First-principles data

LaPd4Zn2 in I4/mmm, No. 139 was studied in r2SCAN, where its formation energy per atom equals -0.67 eV/atom.